At the r2SCAN ΔSCF on r2SCAN+rVV10 geometries level, a surface Ga atom (bonded to 3 O, and to F of the adsorbate; 0.2 Å below the adsorbate-free surface's top heavy atom; one of 2 alike) beside reacted MoF6 (split into F4Mo (on Ga and O) and 2 × F (on Ga)) on pristine (010) facet of β-phase Ga<sub>2</sub>O<sub>3</sub> (coverage 0.73 × 10¹⁴ cm⁻²) (remark: its lab check passed, but had no case like this; the surface is metastable, as it has a lower form; its calibration, in a metal, may not carry over; other products may be lower) shows a binding energy E<sub>b</sub> of the gallium 2p3/2 level with respect to the vacuum level of the surface without adsorbates (calibrated to one measured line) of 1123.36 eV.